formula; system; theory; remark; migration barrier of the pair of substitutional Zr and a vacancy on Rh sites (along [-101]) [eV]; migration barrier of the pair of substitutional Zr and a vacancy on Rh sites (along [1-21]) [eV]; migration barrier of the Zr interstitial or interstitialcy (along [-101]) [eV]; migration barrier of the Zr interstitial or interstitialcy (along [1-21]) [eV]
Zr diffusion along the coincidence interface of Rh(111) with O-terminated α-quartz SiO2(0001); matched at 13:4 surface cells, rotated by 13.9°, SiO2 strained by -1.5% and -1.5%; RPBE; "the same calculation in r2SCAN missed its lab check; an idealized interface; metastable, as the host can rebuild around the defect"; 2.10; 2.10; 1.65; 1.65